Simulation summary

Calculations on a pair made of an oxygen dopant on a nitrogen site and the oxygen interstitial in β-Si$_3$N$_4$ (P6$_3$/m, No. 176) (charge 0, spin 1/2, on the N site with 3 Si at a mean 1.73 Å, about Cs symmetry, nucleus: Si with 1 O at 1.64 Å and 3 N at 1.71 to 1.73 Å, part of the defect, 1.64 Å from the atom with the most spin) with DD-PBE0 on HSE06 geometries (remark: the isotropic part lacks core polarization) yield an isotropic hyperfine constant a(²⁹Si) of 20.0 MHz and an A$_{dip}$(²⁹Si) (A∥ = A$_{iso}$ + 2A_dip) of -0.68 MHz.
With HSE06 hybrid DFT, we obtain for a pair made of a substitutional aluminum impurity and a substitutional gallium impurity in diamond cubic Si (Fd-3m, No. 227) (charge -1, spin 1/2, about C3v symmetry, nucleus: Si with 3 Si at 2.34 to 2.36 Å and 1 Ga at 2.37 Å, 2.37 Å from the atom with the most spin, mean of 3 alike) (remark: the isotropic part lacks core polarization) an isotropic hyperfine constant a(²⁹Si) of -4.26 MHz and an A$_{dip}$(²⁹Si) (A∥ = A$_{iso}$ + 2A_dip) of -2.94 MHz.
Calculations on a vacancy of Si next to interstitial Li in alpha-quartz SiO2 (P3221) (charge -2, spin 1/2, about C1 symmetry, nucleus: Si with 4 O at 1.60 to 1.64 Å, 1.6 Å from the atom with the most spin) with HSE06 hybrid DFT (remark: HSE06, which gave the structure, may spread the hole too far; the isotropic part lacks core polarization) yield an isotropic hyperfine constant a(²⁹Si) of 30.7 MHz and an A$_{dip}$(²⁹Si) (A∥ = A$_{iso}$ + 2A_dip) of 1.30 MHz.
Calculations on antisite nitrogen on the oxygen sublattice in sinoite (Si$_2$N$_2$O) (charge 0, spin 1/2, about Cs symmetry, nucleus: Si with 1 O at 1.62 Å and 3 N at 1.72 to 1.73 Å, 3.87 Å from the atom with the most spin, mean of 2 alike) with PBEsol on HSE06 geometries (remark: the isotropic part lacks core polarization) yield an isotropic hyperfine constant a(²⁹Si) of 1.66 MHz and an A$_{dip}$(²⁹Si) (A∥ = A$_{iso}$ + 2A_dip) of -0.31 MHz.
Calculations on a pair made of the hydrogen interstitial and the hydrogen interstitial in 4H-SiC (4H polytype, charge -1, spin 1/2, about C1 symmetry, nucleus: Si with 4 C at 1.89 to 1.90 Å and 1 H at 1.90 Å, 1.9 Å from the atom with the most spin) with PBEsol on HSE06 geometries (remark: this charge is never the stable one; the isotropic part lacks core polarization) yield an isotropic hyperfine constant a(²⁹Si) of -51.1 MHz and an A$_{dip}$(²⁹Si) (A∥ = A$_{iso}$ + 2A_dip) of 0.42 MHz.
With HSE06 hybrid DFT, we obtain for a pair made of a germanium monovacancy and the fluorine interstitial in zinc-blende SiGe (F-43m, No. 216) (an ordered alloy, charge -1, spin 1, about Cs symmetry, nucleus: Si with 4 Ge at 2.39 to 2.40 Å, 2.39 Å from the atom with the most spin, mean of 2 alike) (remark: the isotropic part lacks core polarization) an isotropic hyperfine constant a(²⁹Si) of -5.55 MHz and an A$_{dip}$(²⁹Si) (A∥ = A$_{iso}$ + 2A_dip) of -1.52 MHz.
With r²SCAN on HSE06 geometries, we obtain for an aluminum dopant on a silicon site in zircon-type HfSiO$_4$ (charge 0, spin 1/2, about Cs symmetry, nucleus: Si with 4 O at 1.62 to 1.63 Å, 3.29 Å from the atom with the most spin) (remark: a lower, rearranged state exists; the isotropic part lacks core polarization) an isotropic hyperfine constant a(²⁹Si) of 2.97 MHz and an A$_{dip}$(²⁹Si) (A∥ = A$_{iso}$ + 2A_dip) of -0.27 MHz.